Calculated properties

## Cu3O4 in Pnnm
r²SCAN results
current spin polarization along the optimal direction: 0.0 %
maximum altermagnetic spin splitting: 0.00 eV
mean altermagnetic band splitting: 0.000 eV

## face-centered cubic thorium, nonmagnetic calculation
r²SCAN results
modulus of elasticity in shear: 42 GPa
elastic modulus (E): 100 GPa
observed: Th (Fm-3m): Young's modulus = 78.3 GPa (polycrystal, 298 K); Th (fcc, Fm-3m): shear modulus = 27.9 GPa

## Na2BiSb in P4/mmm
r²SCAN+rVV10 results
compression modulus: 36 GPa

## CoZr4S8 in Pm, double counting: fixed, kelvin: 600
PBEsol+DMFT at 600 K with a fixed double counting results
share of the density of states projected onto magnetic ions at the poorer gap edge in dynamical mean-field theory (0 if there is no gap or a wide band sets it): 0.0 %

## Sr3Fe3W2O12 in C2
r²SCAN+U results
highest magnetic moment on any atom: 3.45 Bohr magnetons
magnetization: 0.00 T
energy of the lowest non-ferromagnetic order relative to the ferromagnetic state: -4 meV per magnetic atom

## NaLi2MgAlS4 in Cc
r²SCANh results
theoretical direct band gap: 4.86 eV
density ρ: 2.06 g/cm^3
formation energy ΔE_cp relative to the most competing phases: 50 meV/atom

## NiCr2GeO6 in R3
r²SCAN+U results
E_f: -2.00 eV/atom

## BaAg2O4 in Cmmm
r²SCAN+rVV10 results
E_f: -1.02 eV/atom